First-principles data

We ran r²SCAN on the sodium lithium tantalum oxide Na2Li2TaO4 (space group No. 12) and found that its average DOS within approximately ±0.2 eV of the Fermi level is 0.215 states/eV per atom.
When Nb2TiMo (space group P4/mmm) (+1% uniaxial strain along [001]) is calculated with GGA-PBEsol, the average DOS within approximately ±0.2 eV of the Fermi level is 1.335 states/eV per atom, the avg. Fermi velocity v_F is 3.982 10⁵ m/s, the strain energy E_s is 0.472 meV per atom and the uniaxial stress σ (positive in tension) is 1.643 GPa.
When alpha-CTa2 is calculated with GGA-PBEsol, the average DOS within approximately ±0.2 eV of the Fermi level is 0.235 states/eV per atom and the avg. Fermi velocity v_F is 4.512 10⁵ m/s.
We ran OFR2 on plutonium (space group No. 225) (remark: not the ground state) and found that its average DOS within approximately ±0.2 eV of the Fermi level is 3.807 states/eV per atom, its avg. Fermi velocity v_F is 2.479 10⁵ m/s, its spin polarization near E_F is 63.51 %, its maximum spin magnetic moment on a single atom is 4.014 μB and its relative total energy (P21/m phase taken as zero) is 652.4 meV per atom.
When the scandium ruthenium carbide ScRuC2 (space group No. 129) (using the ScFeC2 cell parameters) is calculated with r²SCAN, the average DOS within approximately ±0.2 eV of the Fermi level is 0.393 states/eV per atom, the G_VRH is 110.7 GPa, the Hill-averaged Young's modulus is 299.3 GPa, the elastic constant C11 is 514.8 GPa, the elastic constant C12 is 350.1 GPa and the elastic constant C13 is 191.0 GPa.
When MnAgTl2Te4 (space group I-42m) is calculated with HSE, the average DOS within approximately ±0.2 eV of the Fermi level is 0.316 states/eV per atom, the spin polarization near E_F is -40.38 % and the maximum spin magnetic moment on a single atom is 4.584 μB.
We ran DFT-LDA on Sn2SiGe5C2 (space group Cm) and found that its average DOS within approximately ±0.2 eV of the Fermi level is 0.086 states/eV per atom.
When EuNi5 (space group P6/mmm) is calculated with PBEsol+SOC, the average DOS within approximately ±0.2 eV of the Fermi level is 1.935 states/eV per atom, the maximum spin magnetic moment on a single atom is 6.328 μB and the largest absolute orbital contribution to an atom's magnetic moment is 0.776 μB.